{"formula": "SiO₂(101) (α-cristobalite, 4.9 single silanols/nm²)", "case": "band of the Hf-O stretch of OH bonded to Hf (one mode per cell) at the reacting site after the step Hf-O-H* + ZnEt2 → Hf-O-ZnEt* + C2H6 (earlier: HfCl4 binds at O-H and loses Cl as HCl, then H2O replaces the grafted group's Cl with OH, releasing HCl (three times)), supercell cross-section 1.6 nm²", "xc": "r2SCAN+rVV10", "remark": "the product may have lower forms", "d_avg of the bonds involved in the stretching mode [Å]": 1.985, "bond-parallel Cartesian force constant k∥ between the two bonded atoms [eV/Å²]": 17.5}